Calculated properties

Compound  Symmetry  Functional  Result
Li2AgCrF8  Cmmm, #65  r2SCAN+U  magnetization M 0.00 μB/atom
Hf2Ir3Sn2  R3m, #160  r²SCAN  Hf 5d partial density of states at the Fermi level per eV per Hf atom 0.37; Ir 5d partial density of states at the Fermi level per eV per Ir atom 0.58; Sn 5s partial density of states at the Fermi level per eV per Sn atom 0.041; Sn 5p partial density of states at the Fermi level per eV per Sn atom 0.30
HfTi2Ni2Pd2As4  Pm, #6  r²SCAN  unscreened plasma frequency 1.00 eV; root mean square (RMS) electron velocity on the Fermi surface 2.29 ×10⁵ m/s; resistivity–mean free path product (ρλ) 116 ×10⁻¹⁶ Ω m²; smallest principal plasma frequency 0.79 eV; ω_p,max 1.12 eV; ρ_0λ along the best axis 87.6 ×10⁻¹⁶ Ω m²
K2TiTeSe2  Cmcm, #63  r2SCAN+rVV10  distance between the nearest titanium and selenium atoms 2.52 Å; distance between the nearest titanium and tellurium atoms 2.57 Å; distance between the nearest potassium and selenium atoms 3.29 Å
Cs2PtCl3F  Amm2, #38  r2SCAN+rVV10  principal component of the electric field gradient at the cesium site 6.59 ×10²¹ V/m²; EFG asymmetry parameter η at the Cs site 0.57; Cs NQCC (absolute value) 0.546 MHz; highest Cs NQR frequency 0.113 MHz; principal component of the electric field gradient at the fluorine site 15.4 ×10²¹ V/m²; EFG asymmetry parameter η at the F site 0.11
SrVO3Cl  Pnma, #62  r²SCAN  shear modulus 29.1 GPa; Young modulus 75.9 GPa; Poisson coefficient 0.31; theoretical density 3.99 g/cm³; incompressibility K 63.3 GPa; universal anisotropy index (5G_V/G_R + K_V/K_R − 6) 1.6
Cu4ScSe4  I-42m, #121  r²SCAN  ε_1 at 633 nm 7.1; optical dielectric constant (imaginary part, 633 nm) 0.55
Cs2Li2NpS4  C2/m, #12  r2SCAN+rVV10  energy offset ΔE to the next same-spin valence band 0.04 eV
La2Mg16Zn  R3m, #160  r²SCAN  atomic volume 24.2 Å³ per atom
Pd5Ga6  Immm  r²SCAN  hyperbolic bandwidth 0.00 eV; mean interband ε″ (800–2500 nm) 48
ThVB4  Cmmm  r²SCAN  ε_1 at 633 nm 7.7; optical dielectric constant (imaginary part, 633 nm) 16
RhSbF6  Fm-3m, #225  r²SCAN  bulk elastic modulus 94 GPa